Calculated properties

MACE-MPA-0 (machine-learned potential) gives B1 Ga2 In1 P4 in R3m a lowest optical-branch frequency at the BZ center (negative for an imaginary mode) of 54.38 1/cm.
MACE-MPA-0 (machine-learned potential) gives ordered Mg₀.₂Cd₀.₈O in I4̄ (-0.75% [001] uniaxial strain) a lowest optical-branch frequency at the BZ center (negative for an imaginary mode) of 80.25 1/cm.